[HSE06 + one-dimensional multiphonon theory] α-aluminum oxide, point defect Ptᵢ, net spin 0 μB at charge 0 and 1 μB at charge -1, in a metastable form at charge 0 (remark: one charge is never the lowest (negative U); one vibration describes it poorly; from an extrapolated curve; near or past the s-wave limit, so it only shows fast capture; such values missed their lab check badly, and real capture can be far faster): direct multiphonon electron capture cross-section at 300 K, charge state 0 = 4.6e-14 cm², direct multiphonon electron capture cross-section at 150 K, charge state 0 = 3.8e-14 cm², direct multiphonon electron capture cross-section at 450 K, charge state 0 = 4.9e-14 cm², electron trapping coefficient at 300 K via direct multiphonon emission, trap charge state 0 prior to capture = 8.6e-07 cm³/s, thermal activation energy of σn near 300 K, electron capture at q = 0 = 0.01 eV
[HISS + one-dimensional multiphonon theory with HSE06 coupling] zinc-blende GaAs [F-43m], Mo on Ga's site, net spin 1 μB at charge 0 and 0 μB at charge -1 (remark: the spin is unsure; other routes probably dominate; depends on where the coupling is taken; such values missed their lab check badly, and real capture can be far faster): direct multiphonon electron capture cross-section at 300 K, charge state 0 = 1.6e-21 cm²
[DD-r2SCAN + one-dimensional multiphonon theory with HSE06 coupling] wurtzite gallium nitride [No. 186], (O(N) + v(N)) complex, net spin 0 μB at charge +2 and 1 μB at charge +1, in a metastable form at charge +2 (remark: the pair isn't bound at some charges; from an extrapolated curve; such values missed their lab check badly, and real capture can be far faster): direct multiphonon electron capture cross-section at 300 K, charge state +2 = 2.8e-14 cm²
[HISS + one-dimensional multiphonon theory with HSE06 coupling] low quartz (silica), (B(Si) + Cuᵢ) complex, net spin 0 μB at charge 0 and 1 μB at charge -1 (remark: one charge is never the lowest (negative U); from an extrapolated curve; such values missed their lab check badly, and real capture can be far faster): direct multiphonon electron capture cross-section at 300 K, charge state 0 = 2.7e-18 cm²
[DD-r2SCAN + one-dimensional multiphonon theory with HSE06 coupling] monoclinic hafnia [No. 14], (W(Hf) + Hᵢ) complex, net spin 1 μB at charge 0 and 2 μB at charge -1 (remark: from an extrapolated curve; other routes probably dominate; such values missed their lab check badly, and real capture can be far faster): direct multiphonon electron capture cross-section at 300 K, charge state 0 = 2e-17 cm²
[DD-r2SCAN + one-dimensional multiphonon theory with HSE06 coupling] rutile germania [No. 136], point defect Ag(Ge), net spin 2 μB at charge -1 and 1 μB at charge -2 (remark: from an extrapolated curve; such values missed their lab check badly, and real capture can be far faster): direct multiphonon electron capture cross-section at 300 K, charge state -1 = 8.7e-17 cm²
[DD-r2SCAN + one-dimensional multiphonon theory with HSE06 coupling] InGaZnO4 [P2/m], Li on Zn's site next to interstitial F, with its cations ordered, net spin 3 μB at charge +1 and 2 μB at charge 0, in a metastable form at charge 0 (remark: the same atoms are lower as another defect; from an extrapolated curve; other routes probably dominate; such values missed their lab check badly, and real capture can be far faster): direct multiphonon electron capture cross-section at 300 K, charge state +1 = 2.1e-21 cm²
[DD-r2SCAN + one-dimensional multiphonon theory with HSE06 coupling] 4H-SiC [P63mc], O on C's site next to Sc on Si's site, on the hexagonal site of C and the quasi-cubic site of Si, net spin 1 μB at charge 0 and 0 μB at charge -1 (remark: such values missed their lab check badly, and real capture can be far faster): direct multiphonon electron capture cross-section at 300 K, charge state 0 = 7.9e-15 cm²